At the r2SCAN+rVV10 with HSE06 band edges level, F-43m ZnSe(110) on Pmc21 AlGaN2(100) [wurtzite (11-20)] shows a valence band discontinuity ΔE_v (positive if higher in the film) of 0.677 eV and a conduction band discontinuity ΔE_c (positive if higher in the film) of -1.37 eV.
At the r2SCAN+rVV10 level, hexagonal AlN(10-10) with an orthorhombic SrSn(010) overlayer shows a minimum interfacial distance of 2.43 angstrom and an interface dipole of -1.52 eV.
At the r2SCAN+rVV10 with HSE06 band edges level, Pt(001) on BaO(001) (rock salt structure) shows a Schottky barrier Φ_n of 1.43 eV.
At the HSE06 + spin-orbit coupling level, In0.5Ga0.5P0.75Sb0.25/AlP on GaAs(001) shows a conduction band discontinuity ΔE_c (positive if higher in the second layer) of -0.420 eV, a valence band discontinuity ΔE_v (positive if higher in the first layer) of 1.12 eV, a calculated energy gap of the first layer of 1.19 eV and a calculated energy gap of the second layer of 1.89 eV.
At the r2SCAN+rVV10 with HSE06 band edges level, a trigonal Ni2In3(01-11) contact to stannite Cu2CdSnTe4(001) (remark: this method failed a lab check: a barrier's change between two metals on one substrate) shows a Schottky barrier Φ_n of 0.253 eV and a Schottky barrier Φ_p of 0.259 eV.
At the r2SCAN+rVV10 with HSE06 band edges level, a body-centered tetragonal In(101) contact to cubic Cu3NbSe4(110) (remark: this method failed a lab check: a barrier's change between two metals on one substrate) shows a Schottky barrier Φ_n of 0.683 eV and a Schottky barrier Φ_p of 1.47 eV.
According to DFT-r2SCAN, CLuMo2Si (space group No. 63) has a volume of 15.6 Å3/atom.
According to r2SCAN+rVV10, P42/mnm ZnF2(110) on P42/mnm GeO2(100) has a work per unit area to separate the interface into two free surfaces of 1.28 J/m², a minimum interfacial distance of 1.83 angstrom and an interface dipole of -0.119 eV.
At the DFT-r2SCAN level, Hf6NiAlSb (space group I4cm) shows a rigidity modulus of 51 GPa and a Young's modulus of elasticity of 134 GPa.
According to r2SCAN+rVV10 with HSE06 band edges, ZrSSe on MoTe2 (remark: unreliable, as it has next to no gap; this method failed a lab check: barrier for holes) has a valence band discontinuity ΔE_v (positive if higher in the bottom layer) of 1.10 eV.
According to r2SCAN+rVV10 with HSE06 band edges, an orthorhombic AuSn4(010) contact to hexagonal BN(0001), fit 2 (remark: this method failed a lab check: a barrier's change between two metals on one substrate) has a Schottky barrier Φ_n of 2.68 eV and a Schottky barrier Φ_p of 2.83 eV.
According to r2SCAN+rVV10 with HSE06 band edges, P63mc BeO(10-10) on R-3m RbHoS2(0001), fit 2 (remark: 4f levels left out) has a valence band discontinuity ΔE_v (positive if higher in the film) of -6.13 eV and a conduction band discontinuity ΔE_c (positive if higher in the film) of 0.305 eV.